First-principles data

Compound  Space group  Theory  Result
Ba4Zn3Bi8  P-4m2, no. 115  r²SCAN+rVV10  nearest neighbours (Zn–Bi) 2.72 Å; nearest neighbours (Bi–Bi) 3.28 Å; nearest neighbours (Ba–Bi) 3.54 Å
Ni3Pt4Si  I4/mmm, no. 139  r²SCAN  nearest neighbours (Ni–Pt) 2.58 Å; nearest neighbours (Pt–Si) 2.58 Å
CsPu2Cl6  C2/m, no. 12  r²SCAN+U  nearest neighbours (Pu–Cl) 2.79 Å; nearest neighbours (Cs–Cl) 3.50 Å
HfTi12Sn3  Pmmm  r²SCAN  nearest neighbours (Ti–Ti) 2.55 Å; nearest neighbours (Ti–Sn) 2.91 Å; nearest neighbours (Hf–Ti) 2.92 Å